the reaction SiH2F* → SiH2* + F* on Mo(111) was studied in rev-vdW-DF2, where its F-Si distance in the transition state (breaking bond) equals 2.41 Å, its magnitude of the transition state's imaginary frequency (rigid slab) equals 147 cm-1, its net Bader charge on the adsorbate in the transition state equals -1.01 e and its zero-point correction to the forward barrier equals -0.05 eV.